Calculated properties

Cu substituting for Si at the coincidence interface of tetragonal MoSi2(110) with β-Si3N4(0001) (solute on the most open Si site, one per 0.53 nm², 3:1 cell match, 29.9° rotation, Si3N4 strain 3.1% and 2.8%) was studied in r2SCAN (remark: not checked against measurements; an idealized interface, with no sites tried inside the Si3N4), where its solute binding energy relative to a substitutional site in bulk MoSi2, negative if bound equals 0.22 eV.

arsenic substituted on an Si site at the coincidence interface of tetragonal MoSi2(110) with ruthenium(0001) (areal solute density 1/1.24 nm⁻², commensurate 7:19 surface cells, θ = 4.2°, ε(Ru) = 1.6%, 1.3%) was studied in RPBE (remark: not checked against measurements; an idealized interface, with no sites tried inside the Ru), where its impurity segregation energy at the most favourable site with respect to a substitutional lattice site in bulk MoSi2 (negative = exothermic) equals -0.38 eV.